- C18H22N4O4 (space group P-1): r2SCAN+rVV10 B_0 20 GPa
- C14H12CuN6NiO2 (space group No. 15): r2SCAN+rVV10 mean net atomic charge of Cu from Bader analysis 1.24 e, mean net atomic charge of Ni from Bader analysis 0.78 e, mean net atomic charge of C from Bader analysis 0.39 e, mean net atomic charge of O from Bader analysis -1.24 e, mean net atomic charge of N from Bader analysis -1.40 e, mean net atomic charge of H from Bader analysis 0.28 e